Compound	Case	Method	Remark	Result
MoO2Br2 on CH3/Mo(321) at a precoverage of 7.2 CH3/nm²	periodic surface cell of 1.11 square nanometres	rev-vdW-DF2	the layer rearranges into a higher form than its reference, and a lower one may exist; the search may have missed a lower arrangement of the layer	net Bader charge on the adsorbate -2.17 e; work function change on adsorption 0.73 eV; highest harmonic wavenumber of the adsorbate 569 cm-1
CH2CHCHCH on the (100) surface of rhodium	-	rev-vdW-DF2	-	net Bader charge on the adsorbate -0.29 e; work function change on adsorption (one adsorbate per 1.16 nm²) -0.54 eV; highest harmonic wavenumber of the adsorbate 3029 cm-1